Simulation summary

PBE+U gives Cs2Rb2Cr2O5 (C2/c) an enthalpy of formation of -1.77 eV/atom.

rev-vdW-DF2 gives WNbS$_2$Se$_2$ (P3m1, No. 156) an enthalpy of formation of -0.89 eV/atom.

PBE gives HfTi$_3$N$_4$ (Pm-3m, No. 221) (remark: doubtful: it includes the strain energy of another functional's geometry) an enthalpy of formation of -1.65 eV/atom.

r2SCAN+rVV10 gives TaSnTe4 (P2/m) an enthalpy of formation of -0.27 eV/atom.

PET-OMAD-S (machine-learned potential) gives CaLuNH$_2$ (P-6m2, No. 187) (remark: doubtful: it includes the strain energy of another functional's geometry) an enthalpy of formation of -0.40 eV/atom.

MACE-MPA-0 (machine-learned potential) predicts that Cu$_2$SeP (R-3m, No. 166) has an enthalpy of formation of 0.09 eV/atom.

PBEsol gives VHfCN (P4/mmm, No. 123) an enthalpy of formation of -1.00 eV/atom.

MACE-MPA-0 (machine-learned potential) predicts that ScGa$_2$Al$_3$N$_6$ (Cm, No. 8) has an enthalpy of formation of -1.17 eV/atom.

PBE+D3(BJ) predicts that TiMoSSe$_3$ (P3m1, No. 156) has an enthalpy of formation of -0.88 eV/atom.

PBEsol predicts that Ba$_3$Zr$_2$HfO$_9$ (P4/mmm, No. 123) has an enthalpy of formation of -3.46 eV/atom.

PET-OMat-S (machine-learned potential) predicts that Zn$_4$ZrGeSi$_2$N$_8$ (P1, No. 1) has an enthalpy of formation of -0.67 eV/atom.

PBE gives Ca$_5$NiAl$_4$P$_5$ (P3m1, No. 156) an enthalpy of formation of -0.72 eV/atom.

PET-OMAD-S (machine-learned potential) predicts that TiMo$_2$Si$_6$ (C222, No. 21) has an enthalpy of formation of -0.60 eV/atom.

r2SCAN gives Sc$_3$In$_2$N$_5$ (I4/mmm, No. 139) an enthalpy of formation of -1.24 eV/atom.

LDA predicts that WMo3Co4 (P-6m2) (remark: doubtful: it includes the strain energy of another functional's geometry) has an enthalpy of formation of 0.20 eV/atom.

MACE-MPA-0 (machine-learned potential) predicts that ScTa (P4/mmm, No. 123) has an enthalpy of formation of 0.21 eV/atom.

r2SCAN+D3(BJ)-ATM predicts that HfGeSi$_2$O$_8$ (Pm, No. 6) has an enthalpy of formation of -2.74 eV/atom.

PBE predicts that Nd$_4$MnCd (F-43m, No. 216) has an enthalpy of formation of -0.03 eV/atom.

When VSO5 (phase not stated) is measured, the formation enthalpy is -312.5 kcal/mol (298 K). BLYP gives α-VSO$_5$ (P4/n, No. 85) (FM spin arrangement) (remark: doubtful: it includes the strain energy of another functional's geometry) an enthalpy of formation of -1.65 eV/atom.

PET-OMAD-S (machine-learned potential) predicts that ReCu (P4/mmm, No. 123) has an enthalpy of formation of 0.36 eV/atom.

PET-MAD-S 1.6 (machine-learned potential) predicts that WNbCN (Pmm2) has an enthalpy of formation of -0.64 eV/atom.

LDA gives CoNi3SiGe3 (Pm) (remark: doubtful: it includes the strain energy of another functional's geometry) an enthalpy of formation of -0.45 eV/atom.

r2SCAN gives MgAl$_2$N$_2$F$_2$ (F-43m, No. 216) an enthalpy of formation of -1.96 eV/atom.

PBEsol gives Ge$_7$Si (P3m1, No. 156) an enthalpy of formation of 0.02 eV/atom.

rSCAN gives Cd4HgS2Te3 (Cm) (remark: doubtful: it includes the strain energy of another functional's geometry) an enthalpy of formation of -0.53 eV/atom.

MACE-MPA-0 (machine-learned potential) gives lithium gallium disulfide (P3m1, No. 156) an enthalpy of formation of -0.92 eV/atom.

r2SCAN predicts that LaTiAsO6 (P312) (remark: doubtful: it includes the strain energy of another functional's geometry) has an enthalpy of formation of -2.82 eV/atom.

PBEsol gives Hf$_4$Zn$_3$ (P6/mmm, No. 191) an enthalpy of formation of -0.19 eV/atom.

PBEsol gives Cd$_2$SeTe (R-3m, No. 166) an enthalpy of formation of -0.34 eV/atom.

LDA predicts that Sb$_5$AlP$_6$ (Pm, No. 6) (remark: doubtful: it includes the strain energy of another functional's geometry) has an enthalpy of formation of 0.05 eV/atom.

In experiments on Ta2O5 (phase not stated), the formation enthalpy is -489 kcal/mol (298 K). MACE-MPA-0 (machine-learned potential) predicts that ditantalum pentoxide (I4/mmm, No. 139) has an enthalpy of formation of -2.91 eV/atom.

Experiment gives BaSi2 (Pnma) a formation enthalpy of -36.6 kcal/mol (298 K). PBEsol predicts that barium silicide (P6/mmm, No. 191) has an enthalpy of formation of -0.40 eV/atom.